First-principles data

r2SCAN run on amorphous In-Ga-Zn-O (In:Ga:Zn = 1:1:4), Zn atom (bonded to 4 O; 2.35 Å from the defect) at interstitial H (charge -1; as H on metal; nearest metals In at 1.8 Å, In at 2.1 Å, Zn at 2.2 Å, Zn at 2.4 Å and Zn at 3.2 Å) (remark: not checked against measurements; a learned potential made the glass; usually not the lowest form at this charge; without the cell's charged background, about 0.2 eV higher per unit of positive charge; with the core hole its sign may differ) finished: initial-state Zn 1s core-level shift (CLS) from the mean Zn binding energy in the defect-free film = -0.26 eV, initial-state chemical shift of the Zn 1s XPS binding energy from the same atom's defect-free value = -0.17 eV
r2SCAN run on amorphous Ga-Zn oxide (Ga:Zn = 1:2), Zn atom (bonded to 4 O; 2.69 Å from the defect) at interstitial H (charge +1; as a hydroxyl; nearest metals Ga at 2.5 Å, Zn at 2.6 Å, Zn at 2.7 Å, Ga at 2.8 Å and Zn at 3.0 Å) (remark: not checked against measurements; a learned potential made the glass; includes a lasting rearrangement of the glass; without the cell's charged background, about 0.2 eV higher per unit of positive charge; with the core hole its sign may differ) finished: initial-state Zn 1s core-level shift (CLS) from the mean Zn binding energy in the defect-free film = 0.06 eV, initial-state chemical shift of the Zn 1s XPS binding energy from the same atom's defect-free value = 0.05 eV
r2SCAN run on In-Zn-O in the amorphous phase (In:Zn at. ratio 1:2), Zn atom (bonded to 4 O; 3.19 Å from the defect) at an O vacancy (charge +2; the missing O was bonded to 3 In and 1 Zn; nearest metals In at 2.2 Å, Zn at 2.2 Å, In at 2.5 Å, In at 2.5 Å and Zn at 3.2 Å) (remark: not checked against measurements; a learned potential made the glass; includes a lasting rearrangement of the glass; without the cell's charged background, about 0.2 eV higher per unit of positive charge; with the core hole its sign may differ) finished: initial-state Zn 1s core-level shift (CLS) from the mean Zn binding energy in the defect-free film = -0.03 eV, initial-state chemical shift of the Zn 1s XPS binding energy from the same atom's defect-free value = 0.29 eV
r2SCAN run on amorphous In-Ga-Zn oxide (In:Ga:Zn = 1:3:6), Zn atom (bonded to 4 O; to 5 O without the defect; 3.68 Å from the defect) at an O vacancy with one H 3.7 Å away (charge -1; as H on metal; the missing O was bonded to 1 Ga and 3 Zn; the metals nearest to the vacant site are Ga at 1.3 Å, Ga at 1.7 Å, Zn at 2.3 Å, Zn at 3.3 Å and Zn at 3.4 Å) (remark: not checked against measurements; a learned potential made the glass; metals trap two of the electrons, and in HSE06 such forms are almost never as stable as charge +1; without the cell's charged background, about 0.2 eV higher per unit of positive charge; with the core hole its sign may differ) finished: initial-state Zn 1s core-level shift (CLS) from the mean Zn binding energy in the defect-free film = 0.46 eV, initial-state chemical shift of the Zn 1s XPS binding energy from the same atom's defect-free value = 0.27 eV
r2SCAN run on Ga-Zn-O in the amorphous phase (Ga:Zn at. ratio 1:5), Zn atom (bonded to 4 O and 1 H; to 4 O without the defect; 1.68 Å from the defect) at interstitial H (charge -1; as H on metal; nearest metals Zn at 1.7 Å, Zn at 1.7 Å, Ga at 2.9 Å, Zn at 3.2 Å and Zn at 3.2 Å) (remark: not checked against measurements; a learned potential made the glass; usually not the lowest form at this charge; without the cell's charged background, about 0.2 eV higher per unit of positive charge; with the core hole its sign may differ) finished: initial-state Zn 1s core-level shift (CLS) from the mean Zn binding energy in the defect-free film = 0.38 eV, initial-state chemical shift of the Zn 1s XPS binding energy from the same atom's defect-free value = -0.43 eV